DFT results

Q: What does r²SCAN+rVV10 give for NdTlTe2 [R-3m, #166] (remark: 4f moments left out)?
A: The magnetic moment is 0.00 μB per atom.

Q: What does r²SCAN+rVV10 give for SbSe2 [C2/m] (no spin)?
A: The volume is 26.7 Å³ per atom.

Task: estimate the PBEsol result for La3Cr2N6 [I4/mmm].
Answer: bulk modulus 177 GPa

Q: What does r2SCAN give for FeCaC [P42/nnm, #134]?
A: The formation energy is 0.17 eV per atom.

Task: estimate the r²SCAN+rVV10 result for BiCrMg2 [Pmma, #51].
Answer: volume 21.7 Å³ per atom

Q: What does PBEsol give for Tc4TaZr3C4 (100) [Pma2, #28]?
A: The work function is 4.17 eV.

Task: estimate the r2SCAN result for hexagonal copper(II) sulfide.
Answer: calculated band gap 0.00 eV

Q: What does HSE06 give for CdHgSi2P4 [I-4, #82]?
A: The magnetic moment is 0.00 μB per atom.